{"compound": "wurtzite ZnO", "space_group": "P63mc", "system": "N on O's site next to S on O's site, charge +2, spin 1/2, about C1 symmetry, nucleus: Zn with 3 O at 1.92 to 1.95 Å and 1 S at 2.33 Å, 3.24 Å from the atom with the most spin", "method": "DD-PBE0 on HSE06 geometries", "remark": "the isotropic part lacks core polarization", "isotropic part of the zinc-67 hyperfine coupling [MHz]": -5.64, "axial component (A∥ − A_iso)/2 of the ⁶⁷Zn hyperfine tensor [MHz]": 0.80}